Within r2SCAN, the (1 0 3) Bi₂Ba₃O₇ surface in I4/mmm (terminated by a half layer of O, with Ba beneath) is found to have a vacuum work function of 3.3 eV.

the (1 1 0) Ti₂HfN surface in Cmmm (terminated by a half layer of Hf, with Ti beneath) was studied in r2SCAN, where its vacuum work function equals 3.8 eV.

Within r2SCAN, the (0 0 1) RuV₂ surface in I4/mmm (V-terminated, with V beneath) is found to have a vacuum work function of 3.9 eV.

Within r2SCAN, the (1 1 0) half-Heusler BiNiZr surface (BiNiZr-terminated, with BiNiZr beneath) is found to have a vacuum work function of 4.1 eV.

Within r2SCAN, the (1 0 -1) Pt₂CuS₄ surface in P2/m (Cu-terminated, with 2 S beneath) is found to have a vacuum work function of 5.3 eV.

Within r2SCAN, the (1 0 -1) Nb₃S₅ surface in P1 (terminated by a half layer of Nb, with 5 S beneath) is found to have a vacuum work function of 4.1 eV.

Within r2SCAN, the (1 0 0) InCu₄Tb surface in F-43m (terminated by 2 Cu, with In beneath) is found to have a vacuum work function of 4.2 eV.

the (1 0 0) Pd₃CaP surface in Aea2 (Pd-terminated, with 2 Ca beneath) was studied in r2SCAN, where its vacuum work function equals 3.4 eV.

Within r2SCAN, the (10-10) surface of Hf3Cu4Si2 in P-62m (ending in half a plane of Cu over Si) is found to have a vacuum work function of 4.3 eV.

the (0 0 1) ordered Sr₀.₅Ca₀.₅Ge surface in Pmc2₁ (Ca-terminated, with Ge beneath) was studied in r2SCAN, where its vacuum work function equals 2.1 eV.

the (1 1 0) InCu₂Y₂ surface in P4/mbm (terminated by a half layer of Y, with Cu beneath) was studied in r2SCAN, where its vacuum work function equals 3.6 eV.

the (1 0 0) CuZrSc₂ surface in P4/mmm (terminated by 2 Sc, with ZrCu beneath) was studied in r2SCAN, where its vacuum work function equals 3.1 eV.